DFT results

Within transition-state theory on optB88-vdW//r2SCAN+rVV10, the reaction HfCp(NMe2)3 → C11H22HfN3* + H* (by C-H scission; HfCp(NMe2)3 = (cyclopentadienyl)tris(dimethylamido)hafnium) at a full inhibitor layer of C6H6 (bound by C6H6 → C6H5* + ½ H2; 2.7 per nm²), less one molecule per cell, on clean (110) surface of tungsten (supercell area 1.48 nm², p_gas = 10 Pa) (remark: not checked against measurements; assumes that the H is carried off; with estimated vibrations) is found to have a log10 of net reaction events per site per second at 150 °C, disregarding competing reactions of 0.3, a log10 of net reaction events per site per second at 250 °C, disregarding competing reactions of 0.0 and a log10 of net reaction events per site per second at 350 °C, disregarding competing reactions of -1.1.
Within r2SCAN ΔSCF on r2SCAN+rVV10 geometries, an F atom (bonded to Si of the surface) of reacted XeF2 (split into FXe (on O) and F (on Si)) on dried amorphous SiO2, with strained, exposed Si and 1.4 free OH per nm² (coverage 0.69 per nm²) (remark: not checked against measurements; one small patch, and a learned potential made the glass; the surface is metastable, as it has a lower form; other products may be lower) is found to have a F 1s CLS vs. Xe-bonded F in gas-phase XeF2 of 1.45 eV, an initial-state term of ΔEB(F 1s) relative to F attached to Xe in XeF2 gas of 0.81 eV and a core-hole screening part of the F 1s CLS relative to F bonded to Xe in an isolated XeF2 molecule of 0.64 eV.
Within RPBE, the point defect Cu(i) in NiSi2 (nickel disilicide) (Fm-3m) (remark: not checked against measurements; the real crystal may never be dilute in its defects) is found to have a formation energy relative to the most stable Cu site in the extreme Ni-rich limit, where a native defect has zero formation energy of 2.50 eV, a formation energy relative to the most stable Cu site in the extreme Si-rich limit, where a native defect has zero formation energy of 2.38 eV and a ΔEf relative to the most stable Cu site (midpoint chemical potentials) of 2.17 eV.
Within r2SCAN, an O atom (bonded to 1 Ga and 2 Zn; 2.50 Å from the defect) at an O vacancy holding one H (charge -1; as H on metal; the missing O was bonded to 1 In, 2 Ga and 1 Zn; nearest metals Ga at 1.7 Å, Ga at 1.7 Å, Zn at 1.9 Å, In at 2.6 Å and Ga at 3.2 Å) in non-crystalline In–Ga–Zn oxide with [In]:[Ga]:[Zn] = 1:3:6 (remark: not checked against measurements; a learned potential made the glass; metals trap two of the electrons, and in HSE06 such forms are almost never as stable as charge +1; without the cell's charged background, about 0.2 eV higher per unit of positive charge; with the core hole its sign may differ) is found to have an initial-state ΔBE(O 1s) vs. the O mean in the defect-free film of -0.32 eV and an O 1s binding energy shift in the initial-state approximation, relative to the same atom without the defect of -0.30 eV.
Within r2SCAN + a Boltzmann size-effect model, AuAl (P21/m) (averaged over orientations, single crystal with fully diffuse surfaces) (remark: not checked against measurements; its bulk resistivity comes from a calculation that missed its lab check) is found to have a resistivity of a 5 nm wide square wire at 295 K of 45.2 micro-ohm cm, a resistivity of a 10 nm wide square wire at 295 K of 29.2 micro-ohm cm, a resistivity of a 20 nm wide square wire at 295 K of 21.1 micro-ohm cm and a resistivity of a 50 nm wide square wire at 295 K of 16.4 micro-ohm cm.
The point defect Mg(Al) in wurtzite aluminium nitride (P6_3mc) (charge -1, defect conc. 1E20 cm-3, w/o free-carrier scattering) was studied in HSE06 (partly with r2SCAN force constants) + T-matrix and Boltzmann transport (remark: the same calculation in r2SCAN missed its lab check on dopants that give free carriers), where its average phonon-defect scattering rate at 2 THz due to the mass difference only equals 0.0011 ns⁻¹, its average phonon-defect scattering rate at 3 THz due to the mass difference only equals 0.0059 ns⁻¹, its average phonon-defect scattering rate at 4 THz due to the mass difference only equals 0.020 ns⁻¹, its average phonon-defect scattering rate at 6 THz due to the mass difference only equals 0.13 ns⁻¹, its average phonon-defect scattering rate at 8 THz due to the mass difference only equals 0.95 ns⁻¹ and its average phonon-defect scattering rate at 12 THz due to the mass difference only equals 1.8 ns⁻¹.
An O atom (neighbours Zn at 2.06 Å (which has 4 O), In at 2.09 Å (5 O), In at 2.12 Å (3 O), In at 2.17 Å (5 O); 2.53 Å from the defect) at an O vacancy holding one H (charge -1; as H on metal; the missing O was bonded to 1 In, 1 Ga and 1 Zn; nearest metals Ga at 1.8 Å, Zn at 1.9 Å, In at 2.6 Å, Ga at 2.8 Å and Ga at 3.4 Å) in low-density amorphous structure of InGaZnO4 at 5.53 grams per cubic centimetre was studied in r2SCAN ΔSCF (remark: not checked against measurements; a learned potential made the glass; metals trap two of the electrons, and in HSE06 such forms are almost never as stable as charge +1; without the cell's charged background, about 0.2 eV higher per unit of positive charge), where its O 1s BE shift vs. mean O BE of the defect-free film equals 0.34 eV.
An In atom (bonded to 5 O; 2.83 Å from the defect) at an O vacancy (charge +2; the missing O was bonded to 4 In; nearest metals In at 2.3 Å, In at 2.4 Å, In at 2.4 Å, In at 2.8 Å and In at 3.4 Å) in amorphous In-Ga-Zn oxide (In:Ga:Zn = 10:1:1) was studied in r2SCAN (remark: such values missed their lab check, which had only other elements; a learned potential made the glass), where its C_Q(¹¹⁵In) equals -419 MHz and its η (EFG) equals 0.50.